Simulation summary

transition-state theory on optB88-vdW//r²SCAN+rVV10 (no better than guessing on published processes) gives the initial uptake of Mo(CO)6 after the inhibitor acetylacetone (enol) (100 Pa; a layer with a one-molecule gap in each cell wherever it stays) on bare Mo(110) versus amorphous SiO2 with 4.1 OH per nm² (precursor at 10 Pa) (remark: r2SCAN+rVV10 missed its lab check on sticking probabilities; first steps on ideal surfaces, not a film's selectivity; one patch of a glass that a learned potential made; the slab has a lower form; this approach missed its lab check on selectivity; uptake on Mo(110) is rough) a log10 of the uptake rate ratio of Mo(110) to SiO$_2$ at 150 °C of 7.1, a log10 of the uptake rate ratio of Mo(110) to SiO$_2$ at 250 °C of 6.1 and a log10 of the uptake rate ratio of Mo(110) to SiO$_2$ at 350 °C of 4.8.